Calculated properties

C2I4O2Pt2 (C2/c, No. 15), P = 2 GPa; r2SCAN0; theoretical smallest direct gap 3.407 eV